When Pd3Au2Al4 in C2/m, No. 12 is calculated with DFT-r2SCAN, the formation energy from the elements is -0.63 eV atom⁻¹. We ran r2SCAN+rVV10 on Rb3Tl4InI8 in R-3m, No. 166 and found that its 4p orbital population per Rb atom (occupied states) is 6.0, its rubidium 4p band centre (filled states only, valence band top at zero) is -10.69 eV, its 6s orbital population per Tl atom (occupied states) is 2.0, its thallium 6s band centre (filled states only, valence band top at zero) is -4.46 eV, its 6p orbital population per Tl atom (occupied states) is 0.9 and its 5s orbital population per In atom (occupied states) is 1.9. We ran DFT-r2SCAN on RuIr5Ga6 in Immm, No. 71 and found that its unscreened Drude ħω_p is 5.36 eV, its lowest of the three principal unscreened plasma energies is 5.31 eV, its energy of the lowest plasmon mode is 19.82 eV, its solar absorptance αs (opaque) is 47 %, its visible light transmission (VLT) through a 10 nm film is 28 % and its width of the hyperbolic region is 0.00 eV. We ran r2SCAN+rVV10 on Sr2Ca4Bi3F2 in I4/mmm, No. 139 and found that its single-crystal elastic constant C11 is 68.6 GPa, its single-crystal elastic constant C12 is 30.2 GPa, its single-crystal elastic constant C13 is 24.5 GPa, its single-crystal elastic constant C33 is 84.3 GPa, its single-crystal elastic constant C44 is 24.2 GPa and its single-crystal elastic constant C66 is 35.1 GPa. We ran DFT-r2SCAN on Cs2W3O9(TeO3) in P6_3, No. 173 and found that its 5p orbital population per Cs atom (occupied states) is 6.0, its cesium 5p band centre (filled states only, valence band top at zero) is -6.03 eV, its 5d orbital population per W atom (occupied states) is 3.1, its tungsten 5d band centre (filled states only, valence band top at zero) is -4.18 eV, its 5s orbital population per Te atom (occupied states) is 1.3 and its tellurium 5s band centre (filled states only, valence band top at zero) is -7.37 eV. We ran r2SCAN+rVV10 on BaAuSb3 in P2_1/m, No. 11 and found that its Ba 5d contribution to N(EF) in states per eV per Ba atom is 0.23, its Au 5d contribution to N(EF) in states per eV per Au atom is 0.11, its Sb 5s contribution to N(EF) in states per eV per Sb atom is 0.049 and its Sb 5p contribution to N(EF) in states per eV per Sb atom is 0.39. When Ni9In2Sn in P4/mmm, No. 123 is calculated with DFT-r2SCAN, the 5s orbital population per Sn atom (occupied states) is 1.5, the occupied Sn 5s band center relative to the Fermi level is -8.51 eV, the 5p orbital population per Sn atom (occupied states) is 2.9 and the occupied Sn 5p band center relative to the Fermi level is -4.56 eV. When CaSc3Pt4 in P4/mmm is calculated with DFT-r2SCAN, the interband part of Im ε(ω) at a photon energy of 3 eV is 3.9 and the interband part of Im ε(ω) at a photon energy of 5 eV is 14.